Calculated properties

A hydrogen interstitial neighboring substitutional fluorine on the oxygen site in α-Al<sub>2</sub>O<sub>3</sub> (in the q = 0 charge state) was studied in r2SCAN meta-GGA (remark: such values missed their lab check, which had only other elements), where its initial-state Al 2p binding-energy shift from the perfect crystal (one atom 1.7 Å from the defect's centre) equals 0.28 eV, its initial-state Al 2p binding-energy shift from the perfect crystal (one atom 2.0 Å from the defect's centre) equals 0.17 eV, its initial-state Al 2p binding-energy shift from the perfect crystal (one atom 2.1 Å from the defect's centre) equals 0.09 eV, its initial-state Al 2p binding-energy shift from the perfect crystal (one atom 2.2 Å from the defect's centre) equals 0.41 eV, its initial-state Al 2p binding-energy shift from the perfect crystal (one atom 3.3 Å from the defect's centre) equals 0.11 eV and its initial-state Al 2p binding-energy shift from the perfect crystal (one atom 4.3 Å from the defect's centre) equals 0.20 eV.